Compound	Space group	Method	Remark	Direct absorption onset at α = 1 μm⁻¹ [eV]	Theoretical excess of the optical onset over the energy gap [eV]	Direct absorption onset at α = 10 μm⁻¹ [eV]	Direct absorption coefficient at 589 nm [per μm]	Ideal solar cell efficiency for a 0.5 μm thick absorber with direct absorption only [%]
Na2N2O3·H2O	Pbcm	r²SCAN shifted to the HSE06 gap	-	4.56	0.12	4.77	0.00	0.0
Na5YMo4O16	I41/a	r²SCAN shifted to the HSE06 gap	-	5.47	0.10	5.58	0.00	0.0
niobium dioxide chloride	Pnma	r²SCAN+rVV10 shifted to the HSE06 gap	-	3.56	0.11	3.89	0.00	0.9
RbK2H3	P-3m1	r²SCAN shifted to the HSE06 gap	-	4.23	0.00	4.36	0.00	0.0
LaNd3O6	R-3	r²SCAN shifted to the HSE06 gap	4f levels left out	5.44	0.43	6.11	0.00	0.0
Y2CoTiO6	P21/c	r²SCAN+U shifted to the HSE06 gap	-	3.97	0.15	4.26	0.00	0.1
RbBa(NH2)3	C2/c	r²SCAN shifted to the HSE06 gap	-	3.59	0.12	5.34	0.00	0.8
NaSmS2	R-3m	r²SCAN shifted to the HSE06 gap	4f levels left out	3.85	0.74	3.89	0.00	0.1
C2H2BrN3Zn	P2_1/c	r²SCAN+rVV10 shifted to the HSE06 gap	-	5.86	0.03	6.25	0.00	0.0
HgMn4Br8	R-3m	r²SCAN+U+rVV10 shifted to the HSE06 gap	-	3.93	0.77	4.56	0.00	0.5
TlBaScF6	P312	r²SCAN shifted to the HSE06 gap	-	5.74	0.15	5.85	0.00	0.0
Fr2Ag2ZrSe4	C222	r²SCAN+rVV10 shifted to the HSE06 gap	-	3.09	0.46	3.41	0.00	3.2